[LAK on r2SCAN geometries] amorphous InGaZnO₄ cooled from the melt at 270 K/ps, O atom (bonded to 2 Ga and 1 Zn; 2.70 Å from the defect) at an O vacancy holding one H (charge +1; as H on metal; the missing O was bonded to 2 In, 1 Ga and 1 Zn; nearest metals In at 2.0 Å, Zn at 2.2 Å, In at 2.8 Å, Ga at 3.3 Å and Ga at 3.5 Å) (remark: such values missed their lab check; a learned potential made the glass; includes a lasting rearrangement of the glass): NQCC C_Q for ¹⁷O = 4.92 MHz